compound  symmetry  theory  remark  result
CaLaFeMoO6  Pc  r2SCAN+U and HSE06  signs depend on the cell's orientation  piezoelectric strain coefficient (d11) 2.4 pC/N; piezoelectric strain coefficient (d12) -2.4 pC/N; piezoelectric strain coefficient (d13) -0.4 pC/N; piezoelectric strain coefficient (d15) -2.0 pC/N; piezoelectric strain coefficient (d24) 0.8 pC/N; piezoelectric strain coefficient (d26) -0.8 pC/N
Tl2HgSnTe4  #121  r2SCAN+rVV10 and r2SCAN  signs depend on the cell's orientation  piezoelectric strain coefficient (d14) 9.7 pC/N; piezoelectric strain coefficient (d36) 10.2 pC/N
ZnNi2AsO6  #1  r2SCAN+U and HSE06  signs depend on the cell's orientation  piezoelectric strain coefficient (d11) 1.6 pC/N; piezoelectric strain coefficient (d12) -0.7 pC/N; piezoelectric strain coefficient (d13) -0.6 pC/N; piezoelectric strain coefficient (d14) 0.7 pC/N; piezoelectric strain coefficient (d15) -23.1 pC/N; piezoelectric strain coefficient (d16) 9.7 pC/N
NaNbS6  Cc  r2SCAN  signs depend on the cell's orientation  piezoelectric strain coefficient (d31) 14.0 pC/N; piezoelectric strain coefficient (d32) -7.2 pC/N; piezoelectric strain coefficient (d33) -2.3 pC/N; piezoelectric strain coefficient (d35) -5.1 pC/N
Cu2ZnSnS4  I-4  r2SCAN  signs depend on the cell's orientation  piezoelectric strain coefficient (d14) -3.7 pC/N; piezoelectric strain coefficient (d15) -0.9 pC/N; piezoelectric strain coefficient (d31) -0.8 pC/N; piezoelectric strain coefficient (d36) -4.8 pC/N
Co4SnS8  #216  r2SCAN  signs depend on the cell's orientation  piezoelectric strain coefficient (d14) 0.9 pC/N
tetragonal lutetium digermanate  -  r2SCAN  signs depend on the cell's orientation  piezoelectric strain coefficient (d14) -2.1 pC/N
Ba3B6O11(OH)2  Pc  r2SCAN  signs depend on the cell's orientation  piezoelectric strain coefficient (d11) 0.0 pC/N; piezoelectric strain coefficient (d12) -2.0 pC/N; piezoelectric strain coefficient (d13) 0.6 pC/N; piezoelectric strain coefficient (d15) 6.4 pC/N; piezoelectric strain coefficient (d24) 2.5 pC/N; piezoelectric strain coefficient (d26) -1.1 pC/N